First-principles data

formula & theory & remark & result \\
\hline
Σ51 (551)[1-10] symmetric tilt grain boundary in rock-salt TaC & r²SCAN & - & distance from the center of the largest interstitial hole to the nearest nucleus 2.12 Å \\
Σ5 (210)[001] symmetric tilt grain boundary in rock-salt TiC & r²SCAN & - & distance from the center of the largest interstitial hole to the nearest nucleus 1.87 Å \\
the Σ3 (112)[1-10] symmetric tilt grain boundary in L12 Al3Sc & r²SCAN & - & distance from the center of the largest interstitial hole to the nearest nucleus 2.17 Å \\
the asymmetric 48.9° grain boundary (1 -4 0)/(-10 -2 7) (Σ51) in bcc Nb & r²SCAN & may depend on the cell's size & maximum interstitial hole radius, hole centre to nearest atom centre 2.26 Å \\